Computed values

aqueous cleavage of the Si-O bond of Si-OH at a corner of the cage Si4O6, whose other corners bear H (a cluster model of SiO2) by OH⁻, second alternative to the lowest reaction path found, via an associative mechanism, 3 extra explicit waters, c(etchant) = 1 mol/L by ωB97M-V/SMD//B3LYP-D4 (remark: this method missed its lab check) -> overall free-energy barrier ΔG‡ (25 °C, largest climb from the reactants or any earlier minimum) 66.3 kJ mol⁻¹
HF attack on a GeH2(SiH3)-SiH3 cluster representing SiGe with Ge–Si bond rupture in aqueous medium, direct mechanism with no adduct intermediate, 4 additional explicit waters, etchant concentration 1 mol/L by ωB97M-V/C-PCM//B3LYP-D4 (remark: this method missed its lab check; ωB97M-V's barriers for Ge and SiGe are far above those from measured etch rates) -> overall free-energy barrier ΔG‡ (25 °C, largest climb from the reactants or any earlier minimum) 182.5 kJ mol⁻¹, log10 of the Eyring rate constant per bond (s⁻¹) at 25 °C and 1 M etchant -19.2
reaction of the TiO2 model cluster Ti(OH)3-OTi(OH)3 with HF2⁻ and NH4⁺ in water that breaks the Ti–O bond, 3 additional H2O treated explicitly, pre-associated etchant at 1 mol dm⁻³, initial addition of the new group to the metal as an alternative to the lowest route found by LC-ωPBE-D3(BJ)/SMD//B3LYP-D4 (remark: this method missed its lab check; the metal has fewer neighbors than in many solids, so may react far more easily than its film; the metal may hold too few waters; ωB97M-V's barriers on metals are below measured ones; forms with a further bridge, which can be much lower, were left out) -> overall free-energy barrier ΔG‡ (25 °C, largest climb from the reactants or any earlier minimum) 55.5 kJ mol⁻¹
the aqueous cleavage of the Si-Br bond of Si(SiH3)3-Br (a cluster model of silicon after a halogen's etch) by HF, 3 further explicit waters, etchant at 1 mol/L, associative path by r2SCAN-D4/SMD//B3LYP-D4 (remark: this method missed its lab check) -> overall free-energy barrier ΔG‡ (25 °C, largest climb from the reactants or any earlier minimum) 32.0 kJ mol⁻¹, log10 of the Eyring rate constant per bond (s⁻¹) at 25 °C and 1 M etchant 7.2
bond-cleaving attack of water, assisted by NH3, on the Si–N bond of the SiON cluster model Si(OSiH3)2(NH2)-NHSiH3 in the aqueous phase, 3 additional explicit water molecules, 1 M etchant, associative mechanism by LC-ωPBE-D3(BJ)/SMD//B3LYP-D4 (remark: this method missed its lab check; probably overstates the barrier, as another protonated group would leave first; ωB97M-V's Si-N barriers are far below those from measured etch rates) -> overall free-energy barrier ΔG‡ (25 °C, largest climb from the reactants or any earlier minimum) 44.0 kJ mol⁻¹, log10 of the Eyring rate constant per bond (s⁻¹) at 25 °C and 1 M etchant 5.1
aqueous TaO(OH)2-OTaO(OH)2 + HF2⁻ reaction (Ta–O cleavage, Ta2O5 cluster model), with 6 extra explicit water molecules and 1 M etchant, route where the new group first attaches to the metal by r2SCAN-D4/SMD//B3LYP-D4 (remark: this method missed its lab check; rough, as its top isn't a saddle; the metal has fewer neighbors than in many solids, so may react far more easily than its film; the metal may hold too few waters; ωB97M-V's barriers on metals are below measured ones; forms with a further bridge, which can be much lower, were left out) -> overall free-energy barrier ΔG‡ (25 °C, largest climb from the reactants or any earlier minimum) 62.3 kJ mol⁻¹, log10 of the Eyring rate constant per bond (s⁻¹) at 25 °C and 1 M etchant 1.9
the aqueous cleavage of the Ge-Si bond of GeH3-SiH3 (a cluster model of SiGe) by OH⁻ with N(CH3)4⁺, 3 further explicit waters, etchant at 1 mol/L, its parts already together, direct path with no adduct by ωB97M-V/C-PCM//B3LYP-D4 (remark: this method missed its lab check; ωB97M-V's barriers for Ge and SiGe are far above those from measured etch rates) -> overall free-energy barrier ΔG‡ (25 °C, largest climb from the reactants or any earlier minimum) 100.8 kJ mol⁻¹, log10 of the Eyring rate constant per bond (s⁻¹) at 25 °C and 1 M preassociated etchant -4.9
aqueous cleavage of the Si-Si bond of SiF-Si at a corner of a ten-atom cage cut from silicon and capped with H, as on a (111) face (a cluster model of silicon) by acid hydrolysis with H3O⁺, microsolvated by 3 extra waters, 1 mol/L etchant, direct reaction without forming an adduct, not the most favorable path found by PBE0-D3(BJ)/SMD//B3LYP-D4 (remark: this method missed its lab check; a structure keeps a stray imaginary mode; probably too high, as the hydronium must stay beside the bond) -> overall free-energy barrier ΔG‡ (25 °C, largest climb from the reactants or any earlier minimum) 167.1 kJ mol⁻¹
solution-phase oxidation by HO2⁻ of the Ge–Si linkage in Ge(OH)F2–SiH3 (a cluster mimicking SiGe, with water as solvent), 3 additional explicit water molecules, 1 M etchant, stepwise oxidation by PBE0-D3(BJ)/SMD//B3LYP-D4 (remark: this method missed its lab check; ωB97M-V's barriers for Ge and SiGe are far above those from measured etch rates) -> Gibbs free energy barrier at 25 °C (largest rise from the reactants or any preceding minimum, including off-path minima) 68.7 kJ mol⁻¹, log10 of the Eyring rate constant per bond (s⁻¹) at 25 °C and 1 M etchant 0.8
Si–N scission by OH⁻(aq) at SiF2-NH in cyclo-SiF2NH(SiH2NH)3 (Si3N4 cluster model), 3 additional explicit water molecules, 1 M etchant, associative mechanism by PBE0-D3(BJ)/SMD//B3LYP-D4 (remark: this method missed its lab check; ωB97M-V's Si-N barriers are far below those from measured etch rates) -> overall free-energy barrier ΔG‡ (25 °C, largest climb from the reactants or any earlier minimum) 54.6 kJ mol⁻¹, log10 of the Eyring rate constant per bond (s⁻¹) at 25 °C and 1 M etchant 3.2
aqueous-phase silicon–carbon bond oxidation of Si(OH)F2-CH3 (a model cluster for a low-dielectric-constant organosilicate) with H2O2 as the oxidant, 3 additional explicit water molecules, 1 M etchant, stepwise oxidation by r2SCAN-D4/SMD//B3LYP-D4 (remark: this method missed its lab check) -> overall free-energy barrier ΔG‡ (25 °C, largest climb from the reactants or any earlier minimum) 87.9 kJ mol⁻¹, log10 of the Eyring rate constant per bond (s⁻¹) at 25 °C and 1 M etchant -2.6
Si–C bond scission by water in the low-k SiOCH cluster model Si(OH)3–CH3 under aqueous conditions, direct mechanism in pure water, no adduct, 2 extra explicit H2O by LC-ωPBE-D3(BJ)/SMD//B3LYP-D4 (remark: this method missed its lab check) -> overall free-energy barrier ΔG‡ (25 °C, largest climb from the reactants or any earlier minimum) 216.2 kJ mol⁻¹, log10(k_Eyring/s⁻¹) per bond at 25 °C in pure water -25.1
H3O⁺-assisted hydrolytic cleavage of the Ge–O linkage of Ge(OH)F2-OSiH3 (a molecular model of SiGe oxide) in water, 3 additional explicit water molecules, 1 M etchant, associative mechanism by ωB97M-V/SMD//B3LYP-D4 (remark: this method missed its lab check; probably too high, as the hydronium must stay beside the bond) -> overall free-energy barrier ΔG‡ (25 °C, largest climb from the reactants or any earlier minimum) 50.9 kJ mol⁻¹, log10 of the Eyring rate constant per bond (s⁻¹) at 25 °C and 1 M etchant 3.9, log k2 (Eyring, per bond, k2 in M⁻¹ s⁻¹, 25 °C, infinite dilution) 3.9
H3PO4 attack on a SiF3-N(CH3)SiH3 cluster representing SiCN with Si–N bond rupture in aqueous medium, explicit solvation by 3 further H2O, 1 mol dm⁻³ etchant, associative mechanism as an alternative to the lowest route found by PBE0-D3(BJ)/SMD//B3LYP-D4 (remark: this method missed its lab check; rough, as a constrained structure stands in for a saddle; ωB97M-V's Si-N barriers are far below those from measured etch rates) -> overall free-energy barrier ΔG‡ (25 °C, largest climb from the reactants or any earlier minimum) 38.9 kJ mol⁻¹
aqueous cleavage of the Si-H bond of SiH-H on an edge of a ten-atom cage cut from silicon and capped with H, as on a (100) face (a cluster model of silicon) by OH⁻ with N(CH3)4⁺, microsolvated by 3 additional H2O, c(preassociated etchant) = 1 mol/L, competing associative path, not the lowest path found by ωB97M-V/C-PCM//B3LYP-D4 (remark: this method missed its lab check) -> overall free-energy barrier ΔG‡ (25 °C, largest climb from the reactants or any earlier minimum) 63.1 kJ mol⁻¹
the aqueous cleavage of the Al-As bond of Al(OH)2(H2O)-AsH2 (a cluster model of AlAs) by water, 3 further explicit waters, in pure water, an alternative to the lowest path found, hydrolysis by r2SCAN-D4/SMD//B3LYP-D4 (remark: this method missed its lab check; the metal has fewer neighbors than in many solids, so may react far more easily than its film; the metal may hold too few waters; ωB97M-V's barriers on metals are below measured ones) -> overall free-energy barrier ΔG‡ (25 °C, largest climb from the reactants or any earlier minimum) 41.4 kJ mol⁻¹
aqueous-phase oxidation of the Si-Si bond of SiF3-SiF3 (Si cluster model) by H2O2, 3 additional explicit water molecules, 1 M etchant, stepwise oxidation by ωB97M-V/C-PCM//B3LYP-D4 (remark: this method missed its lab check) -> overall free-energy barrier ΔG‡ (25 °C, largest climb from the reactants or any earlier minimum) 31.8 kJ mol⁻¹, log10 of the Eyring rate constant per bond (s⁻¹) at 25 °C and 1 M etchant 7.2
reaction of the WO3 model cluster WO2(OH)-OWO2OH with HF2⁻ and NH4⁺ in water that breaks the W–O bond, 3 additional H2O treated explicitly, pre-associated etchant at 1 mol dm⁻³, initial addition of the new group to the metal as an alternative to the lowest route found by ωB97M-V/SMD//B3LYP-D4 (remark: this method missed its lab check; the metal has fewer neighbors than in many solids, so may react far more easily than its film; the metal may hold too few waters; ωB97M-V's barriers on metals are below measured ones; forms with a further bridge, which can be much lower, were left out) -> overall free-energy barrier ΔG‡ (25 °C, largest climb from the reactants or any earlier minimum) 56.5 kJ mol⁻¹
Si–Si bond cleavage in the silicon cluster model SiH(SiH3)(OH)-SiH3 by HF2⁻ in the presence of NH4⁺ in aqueous solution, microsolvated by 3 additional H2O, c(preassociated etchant) = 1 mol/L, competing associative path, not the lowest path found by LC-ωPBE-D3(BJ)/SMD//B3LYP-D4 (remark: this method missed its lab check) -> overall free-energy barrier ΔG‡ (25 °C, largest climb from the reactants or any earlier minimum) 97.2 kJ mol⁻¹
aqueous cleavage of the Si-Si bond of SiH2-SiH2 in the ring SiH2(SiH2)5 (a cluster model of amorphous silicon) by F⁻, 3 additional explicit water molecules, 1 M etchant, associative mechanism by r2SCAN-D4/SMD//B3LYP-D4 (remark: this method missed its lab check) -> overall free-energy barrier ΔG‡ (25 °C, largest climb from the reactants or any earlier minimum) 96.4 kJ mol⁻¹, log10 of the Eyring rate constant per bond (s⁻¹) at 25 °C and 1 M etchant -4.1
the aqueous cleavage of the Hf-O bond of Hf(OH)2F-OHf(OH)3 (a cluster model of HfO2) by H2O2 (keeping its O-O bond), 3 further explicit waters, etchant at 1 mol/L, a path on which the metal first binds the new group by LC-ωPBE-D3(BJ)/SMD//B3LYP-D4 (remark: this method missed its lab check; the metal has fewer neighbors than in many solids, so may react far more easily than its film; the metal may hold too few waters; ωB97M-V's barriers on metals are below measured ones; forms with a further bridge, which can be much lower, were left out) -> overall free-energy barrier ΔG‡ (25 °C, largest climb from the reactants or any earlier minimum) 65.3 kJ mol⁻¹, log10 of the Eyring rate constant per bond (s⁻¹) at 25 °C and 1 M etchant 1.4
HF-mediated hydrolysis of the Si–Br bond on halogen-etched silicon in aqueous media (cluster model: SiH(SiH3)2–Br), 3 additional explicit water molecules, 1 M etchant, associative mechanism by PBE0-D3(BJ)/SMD//B3LYP-D4 (remark: this method missed its lab check; counts from a minimum that may not be reached; rough, as its top isn't a saddle) -> Gibbs free energy barrier at 25 °C (largest rise from the reactants or any preceding minimum, including off-path minima) 34.7 kJ mol⁻¹
the aqueous cleavage of the Zr-O bond of ZrF3-OZr(OH)3 (a cluster model of ZrO2) by OH⁻, 3 further explicit waters, etchant at 1 mol/L, hydrolysis by r2SCAN-D4/SMD//B3LYP-D4 (remark: this method missed its lab check; the metal has fewer neighbors than in many solids, so may react far more easily than its film; the metal may hold too few waters; ωB97M-V's barriers on metals are below measured ones; forms with a further bridge, which can be much lower, were left out) -> overall free-energy barrier ΔG‡ (25 °C, largest climb from the reactants or any earlier minimum) 57.8 kJ mol⁻¹, log10 of the Eyring rate constant per bond (s⁻¹) at 25 °C and 1 M etchant 2.7
aqueous cleavage of the Si-O bond of Si(OSi(OH)3)2(OH)-OSi(OH)3 (a cluster model of SiO2) by water (helped by H3PO4), 3 additional explicit water molecules, 1 M etchant, associative mechanism by r2SCAN-D4/SMD//B3LYP-D4 (remark: this method missed its lab check) -> overall free-energy barrier ΔG‡ (25 °C, largest climb from the reactants or any earlier minimum) 73.4 kJ mol⁻¹, log10 of the Eyring rate constant per bond (s⁻¹) at 25 °C and 1 M etchant -0.1
the aqueous oxidation of the Si-Si bond of SiH-Si at a corner of a ten-atom cage cut from silicon and capped with H, as on a (111) face (a cluster model of silicon) by H2O2 with HCl, 3 further explicit waters, etchant at 1 mol/L, its parts already together, one-step oxidation by LC-ωPBE-D3(BJ)/SMD//B3LYP-D4 (remark: this method missed its lab check) -> overall free-energy barrier ΔG‡ (25 °C, largest climb from the reactants or any earlier minimum) 149.9 kJ mol⁻¹, log10 of the Eyring rate constant per bond (s⁻¹) at 25 °C and 1 M preassociated etchant -13.5
H3PO4 attack on a Ge(OH)F2-OSiH3 cluster representing oxidized SiGe with Ge–O bond rupture in aqueous medium, 3 additional explicit water molecules, 1 M etchant, associative mechanism by r2SCAN-D4/SMD//B3LYP-D4 (remark: this method missed its lab check) -> Gibbs free energy barrier at 25 °C (largest rise from the reactants or any preceding minimum, including off-path minima) 36.6 kJ mol⁻¹, log10 of the Eyring rate constant per bond (s⁻¹) at 25 °C and 1 M etchant 6.4
Si–N scission by 2 HF(aq) in the Si(CH3)2(NH2)-NHSiH3 cluster representing SiCN, microsolvated by 3 additional H2O, c(preassociated etchant) = 1 mol/L, associative path by ωB97M-V/SMD//B3LYP-D4 (remark: this method missed its lab check; ωB97M-V's Si-N barriers are far below those from measured etch rates) -> overall free-energy barrier ΔG‡ (25 °C, largest climb from the reactants or any earlier minimum) 33.4 kJ mol⁻¹, log10 of the Eyring rate constant per bond (s⁻¹) at 25 °C and 1 M preassociated etchant 6.9
the aqueous cleavage of the Hf-O bond of HfF3-OHf(OH)3 (a cluster model of HfO2) by F⁻, 3 further explicit waters, etchant at 1 mol/L, an alternative to the lowest path found, a path on which the metal first binds the new group by ωB97M-V/C-PCM//B3LYP-D4 (remark: this method missed its lab check; the metal has fewer neighbors than in many solids, so may react far more easily than its film; the metal may hold too few waters; ωB97M-V's barriers on metals are below measured ones; forms with a further bridge, which can be much lower, were left out) -> overall free-energy barrier ΔG‡ (25 °C, largest climb from the reactants or any earlier minimum) 81.3 kJ mol⁻¹
solution-phase oxidation by ClO⁻ of the Ge–Si linkage in GeH3–SiH3 (a cluster mimicking SiGe, with water as solvent), explicit solvation by 3 extra H2O, etchant conc. 1 M, nonconcerted oxidation, alternate mechanism to the lowest found by PBE0-D3(BJ)/SMD//B3LYP-D4 (remark: this method missed its lab check; the vibrations don't confirm a saddle; only the oxidant's O transfer was searched, and its Cl transfer may be much faster; ωB97M-V's barriers for Ge and SiGe are far above those from measured etch rates) -> overall free-energy barrier ΔG‡ (25 °C, largest climb from the reactants or any earlier minimum) 55.0 kJ mol⁻¹
the aqueous cleavage of the Al-N bond of [Al(OH)3-NH2]⁻ (a cluster model of AlN in an alkali) by HF, 3 further explicit waters, etchant at 1 mol/L, a path on which the metal first binds the new group by ωB97M-V/SMD//B3LYP-D4 (remark: this method missed its lab check; the metal has fewer neighbors than in many solids, so may react far more easily than its film; the metal may hold too few waters; ωB97M-V's barriers on metals are below measured ones) -> overall free-energy barrier ΔG‡ (25 °C, largest climb from the reactants or any earlier minimum) 13.0 kJ mol⁻¹
the aqueous cleavage of the Ge-Ge bond of Ge(OH)2F-GeH3 (a cluster model of germanium) by F⁻, 3 further explicit waters, etchant at 1 mol/L, an alternative to the lowest path found, associative path by ωB97M-V/C-PCM//B3LYP-D4 (remark: this method missed its lab check; ωB97M-V's barriers for Ge and SiGe are far above those from measured etch rates) -> overall free-energy barrier ΔG‡ (25 °C, largest climb from the reactants or any earlier minimum) 127.2 kJ mol⁻¹
aqueous HF plus H3O⁺ etching step breaking the Si-O bond of SiH(CH3)2-OSiH3 (silylated oxide or low-k film cluster model), adduct-free direct pathway, 1 M etchant as a preformed complex, 3 added explicit waters by ωB97M-V/SMD//B3LYP-D4 (remark: this method missed its lab check) -> overall free-energy barrier ΔG‡ (25 °C, largest climb from the reactants or any earlier minimum) 70.7 kJ mol⁻¹, log10 of the Eyring rate constant per bond (s⁻¹) at 25 °C and 1 M preassociated etchant 0.4